DFT results

α-cristobalite SiO2(101) with 4.9 single silanols per nm², C atom (in C9H24N3O3Zr; bonded to 3 H and N; one of 3 alike) of the adsorbed product of the step O-Zr(NEtMe)3* + O3 → O-Zr(NEtMe)2(NMeCHMe-OOOH)* (earlier: Zr(NEtMe)4 binds at O-H and loses NEtMe as HNEtMe), coverage 0.61 per nm²
functional: r2SCAN ΔSCF on r2SCAN+rVV10 geometries
remark: not checked against measurements; the product may have lower forms
core-level C 1s binding-energy shift (relative to C bonded to 3 H and N in gaseous Zr(NEtMe)4, a mean over 4 such atoms): -0.07 eV
initial-state part of the C 1s shift (relative to C bonded to 3 H and N in gaseous Zr(NEtMe)4, a mean over 4 such atoms): 0.36 eV
final-state (screening) part of the C 1s shift (relative to C bonded to 3 H and N in gaseous Zr(NEtMe)4, a mean over 4 such atoms): -0.43 eV

monoclinic HfO2 (P2_1/c), Si-Ta pair (Si_Hf–Ta_Hf), q = 0, S = 1/2, approximately C1 symmetry
functional: DD-PBE0 on HSE06 geometries
net spin on all the Hf atoms: 0.04 electrons
net spin on all the O atoms: 0.35 electrons
net spin on all the Si atoms: 0.60 electrons
net spin on all the Ta atoms: 0.01 electrons